At the DD-PBE0 on HSE06 geometries level, the oxygen-sulfur pair (O_P–S_P) in GaP (charge +1, spin 1/2, about Cs symmetry, nucleus: P with 4 Ga at 2.34 to 2.37 Å, 6.03 Å from the atom with the most spin) (remark: this charge is never the stable one; the isotropic part lacks core polarization) shows an isotropic component of the phosphorus-31 hyperfine tensor of 20.6 MHz and a dipolar ³¹P hyperfine coupling T (A∥ = A_iso + 2T) of 4.30 MHz.